Computed values

Eliashberg theory (on r2SCAN's linear response, with PBEsol's spin-orbit correction) run on CoNi2Sn4 (space group C2/m) finished: electron–phonon coupling constant times mean square phonon energy = 93.4 meV², α²F-weighted log-average phonon energy from r2SCAN, including any correction for SOC = 13.8 meV
r2SCAN run on Sc5AsSe5 (space group C2/m) finished: electron–phonon coupling constant times mean square phonon energy = 133 meV², α²F-weighted log-average phonon energy from r2SCAN, including any correction for SOC = 21.1 meV
r2SCAN run on MoNiB2 (space group Pnma) finished: electron–phonon coupling constant times mean square phonon energy = 398 meV², α²F-weighted log-average phonon energy from r2SCAN, including any correction for SOC = 31.8 meV
r2SCAN run on Ru5CuAl6 (space group Immm) finished: electron–phonon coupling constant times mean square phonon energy = 134 meV², α²F-weighted log-average phonon energy from r2SCAN, including any correction for SOC = 21.0 meV
Eliashberg theory (on r2SCAN's linear response, with PBEsol's spin-orbit correction) run on iridium finished: electron–phonon coupling constant times mean square phonon energy = 147 meV², α²F-weighted log-average phonon energy from r2SCAN, including any correction for SOC = 17.9 meV
r2SCAN run on Ti2GaGe3 (space group Amm2) finished: electron–phonon coupling constant times mean square phonon energy = 131 meV², α²F-weighted log-average phonon energy from r2SCAN, including any correction for SOC = 20.8 meV
r2SCAN run on Ba4Nb3O10 (space group I4/mmm) finished: electron–phonon coupling constant times mean square phonon energy = 454 meV², α²F-weighted log-average phonon energy from r2SCAN, including any correction for SOC = 32.9 meV
r2SCAN run on CrB-type niobium monoboride finished: electron–phonon coupling constant times mean square phonon energy = 475.6 meV², α²F-weighted log-average phonon energy from r2SCAN, including any correction for SOC = 35.0 meV
r2SCAN run on TiCu3Zn (space group Cmcm) finished: electron–phonon coupling constant times mean square phonon energy = 69.1 meV², α²F-weighted log-average phonon energy from r2SCAN = 14.5 meV
Eliashberg theory (on r2SCAN's linear response, with PBEsol's spin-orbit correction) run on InTaS2 (space group P-6m2) finished: electron–phonon coupling constant times mean square phonon energy = 202.4 meV², α²F-weighted log-average phonon energy from r2SCAN, including any correction for SOC = 10.5 meV
r2SCAN run on LiMg6Rh2 (space group P42/mnm) finished: electron–phonon coupling constant times mean square phonon energy = 128 meV², α²F-weighted log-average phonon energy from r2SCAN, including any correction for SOC = 15.6 meV
r2SCAN run on CaNiIn4 (space group Cmcm) finished: electron–phonon coupling constant times mean square phonon energy = 52.1 meV², α²F-weighted log-average phonon energy from r2SCAN, including any correction for SOC = 10.6 meV
Eliashberg theory (on r2SCAN's linear response, with PBEsol's spin-orbit correction) run on SrZnIn2Sn (space group I4mm) finished: electron–phonon coupling constant times mean square phonon energy = 42.6 meV², α²F-weighted log-average phonon energy from r2SCAN, including any correction for SOC = 7.4 meV
r2SCAN run on Ca5Rh2 (space group C2/c) finished: electron–phonon coupling constant times mean square phonon energy = 33.6 meV², α²F-weighted log-average phonon energy from r2SCAN, including any correction for SOC = 11.0 meV
r2SCAN run on ScPd (space group Pm-3m) finished: electron–phonon coupling constant times mean square phonon energy = 76.9 meV², α²F-weighted log-average phonon energy from r2SCAN, including any correction for SOC = 11.0 meV
r2SCAN run on SrPd (space group Cmcm) finished: electron–phonon coupling constant times mean square phonon energy = 12.6 meV², α²F-weighted log-average phonon energy from r2SCAN, including any correction for SOC = 9.3 meV
r2SCAN run on TiGeSi (space group Cmcm) finished: electron–phonon coupling constant times mean square phonon energy = 183 meV², α²F-weighted log-average phonon energy from r2SCAN, including any correction for SOC = 27.2 meV
r2SCAN run on BaNb4O6 (space group P4/mmm) finished: electron–phonon coupling constant times mean square phonon energy = 352 meV², α²F-weighted log-average phonon energy from r2SCAN, including any correction for SOC = 29.5 meV
r2SCAN run on TiV2Mo3B4 (space group Amm2) finished: electron–phonon coupling constant times mean square phonon energy = 394 meV², α²F-weighted log-average phonon energy from r2SCAN, including any correction for SOC = 34.3 meV
r2SCAN run on Sc2BeSi3 (space group Fmmm) finished: electron–phonon coupling constant times mean square phonon energy = 209 meV², α²F-weighted log-average phonon energy from r2SCAN, including any correction for SOC = 30.0 meV
r2SCAN run on CaAg2 (space group Imma) finished: electron–phonon coupling constant times mean square phonon energy = 29.7 meV², α²F-weighted log-average phonon energy from r2SCAN, including any correction for SOC = 9.0 meV
Eliashberg theory (on r2SCAN's linear response, with PBEsol's spin-orbit correction) run on TiW3 (space group Immm) finished: electron–phonon coupling constant times mean square phonon energy = 208 meV², α²F-weighted log-average phonon energy from r2SCAN, including any correction for SOC = 19.4 meV
Eliashberg theory (on r2SCAN's linear response, with PBEsol's spin-orbit correction) run on ordered VW0.5Mo0.5 (space group Fm-3m) finished: electron–phonon coupling constant times mean square phonon energy = 229 meV², α²F-weighted log-average phonon energy from r2SCAN, including any correction for SOC = 18.2 meV